Computed values

| Crystal | Case | Functional | r(F-In) at the TS, bond formed [Å] | r(Mo-O) at the TS, bond formed [Å] | Mo-F separation at the saddle point (bond broken in the reaction) [Å] | Lower bound for the TS imaginary mode (magnitude) [cm-1] |
|---|---|---|---|---|---|---|
| pristine bixbyite In2O3(111) surface | ligand transfer O* + MoF6 → O-MoF5* + F*, which hands F to a top In atom (originally bonded to 5 O), periodic surface cell, 1.78 nm² in area | r2SCAN+rVV10 | 3.42 | 1.80 | 2.88 | 100 |